| formula | symmetry | theory | remark | magnetization M [μ_B/atom] |
|---|---|---|---|---|
| Sr3Ca2O5 | P21/m | r2SCAN | - | 0.00 |
| Cu3Zn2O5 | P2 | r2SCAN | - | 0.03 |
| Nb5Si2 | P-1 | r2SCAN | - | 0.00 |
| CuAuCrO5 | R-3 | r²SCAN+U | - | 0.00 |
| copper aluminate | I41/amd | r²SCANh | - | 0.00 |
| La2SbO5 | P21 | r²SCAN+rVV10 | - | 0.00 |
| ZrTaV2Se6 | P21/m | r²SCAN+rVV10 | the magnetic order is undecided | 0.34 |
| PaPt3 | Pm-3m | r2SCAN | - | 0.25 |
| ZrB3 | P-3m1 | r2SCAN | - | 0.00 |
| AlZr2Se6 | P3m1 | r²SCAN+rVV10 | - | 0.00 |
| MnFe6(PO4)8 | P1 | r²SCAN+U | - | 0.00 |
| Tc2Al | I4/mmm | r2SCAN | - | 0.00 |
| Y2PtP2S | P-1 | r²SCAN+rVV10 | - | 0.00 |
| TaNbGe2As6 | Cm | r²SCAN+rVV10 | - | 0.00 |
| ScCr6IrTe12 | P-31m | r2SCAN | - | 0.92 |
| Mo3Te5 | Pm | r²SCAN+rVV10 | - | 0.00 |
| EuTa2S6 | P21/c | r2SCAN | the magnetic order is undecided | 0.00 |
| SrMn2SiAs | I4mm | r2SCAN | - | 0.00 |
| Nb7WMn4Ge2 | Pmm2 | r2SCAN | - | 0.00 |
| Sr2TiReO6 | P4/mcc | r2SCAN | - | 0.00 |
| Pr2Cd3Sb4 | Cmc21 | r²SCAN+rVV10 | 4f moments left out | 0.00 |
| FePdAs2Se2 | P21 | r2SCAN | - | 0.00 |
| NiCr2ZrO6 | R3 | r²SCAN+U | the magnetic order is undecided | 0.20 |
| MgAuInSe2 | I4/mmm | r²SCAN+rVV10 | - | 0.00 |